## Ru(0001) with a quarter monolayer of atomic oxygen adsorbed at hcp hollows in a (2×2) arrangement, Ru atom (in C6H8Ru; bonded to 4 C, and to O and 3 Ru of the surface) of reacted (benzene)(1,3-cyclohexadiene)ruthenium (split into C6H8Ru (on O and Ru) and C6H6 (with no bond to the surface)), at a coverage of 0.99/nm²
PBEsol ΔSCF on r²SCAN+rVV10 geometries results
remark: its lab check passed, but had no case like this; other products may be lower; less sure for a transition metal in a compound
core-level Ru 3d5/2 binding energy (from the Fermi level, calibrated to one measured line): 279.64 eV
core-level Ru 3d5/2 binding-energy shift (relative to the substrate's own line): -0.36 eV